Calculated properties

FeGa$_{3}$(001) [P4$_{2}$/mnm] on a Ba$_{3}$In$_{2}$O$_{6}$(001) [I4/mmm] substrate by r2SCAN+rVV10 -> W$_{sep}$ 1.50 J/m^2, minimum distance across the interface d$_{min}$ 1.93 Å, interface dipole 1.32 eV